DFT results

A sheet of GeP (-0.5% biaxial strain in its plane) was studied in PET-OMAD-S (machine-learned potential), where its total energy per atom referenced to zero strain equals 0.440 meV per atom and its mean normal membrane stress (tension positive) equals -0.454 N/m.
TaWAl10 [P312, No. 149] ([11-20] axis strained uniaxially by +2.4%) was studied in DFT-LDA (remark: doubtful), where its average DOS within approximately ±0.4 eV of the Fermi level equals 0.299 states/eV per atom.
Within GGA-PBEsol, MnCoNi2 [Pmmm, No. 47] (uniaxial [100] strain of -2.4%, laterally clamped) is found to have a magnetic moment per atom of 0.00 Bohr magnetons per atom.
HfZrSiGe [Pm] (-1% biaxial strain in the (001) plane) was studied in r²SCAN, where its a equals 5.267 Å, its b equals 3.745 Å, its c-axis lattice parameter equals 7.600 Å, its crystal density equals 8.739 g/cm3, its average distance from each atom to its closest neighbor equals 2.597 Å and its minimum distance from Zr to its nearest neighbors equals 2.690 Å.
HfSi2O6 [C2, No. 5] was studied in GGA-PBE, where its theoretical lowest direct bandgap equals 5.821 eV.
Within MACE-MPA-0 (machine-learned potential), BaPbRu2O6 [Imm2, No. 44] is found to have a volume of 13.2 Å3/atom.
Within PET-OMat-S (machine-learned potential), MoVC [P3m1] is found to have an elastic stiffness coefficient c44 of 84.03 GPa, a ν_VRH of 0.288, a longitudinal sound speed in the polycrystalline material of 7.214 km s⁻¹, a polycrystalline shear wave velocity of 3.934 km s⁻¹ and a Debye temperature from elastic constants of 574.3 K.
ordered CuGa0.5Al0.5O2 [P-3m1, No. 164] was studied in r²SCAN (remark: doubtful), where its harmonic mean of the directional hole effective masses equals 4.178 m₀.
Within PET-OMat-S (machine-learned potential), CdCoO2 [P-4m2] (remark: not the ground state) is found to have an elastic stiffness coefficient c44 of 33.44 GPa, a ν_VRH of 0.398, a longitudinal sound speed in the polycrystalline material of 4.901 km s⁻¹, a polycrystalline shear wave velocity of 2.015 km s⁻¹ and a Debye temperature from elastic constants of 278.7 K.
Within mBJ, sphalerite-type CdTe is found to have a theoretical energy gap of 1.75 eV. When it is measured, the band gap is 1.45 eV (cubic).
Within MACE-MPA-0 (machine-learned potential), NbAg5Sn2 [Pmm2, No. 25] is found to have a volume of 19.3 Å3/atom.
Within r²SCAN, ScCu2InO4 [P-3m1] (-1.5% biaxial strain in the (0001) plane) is found to have an εzz (z normal to the (0001) plane) of 0.859 %.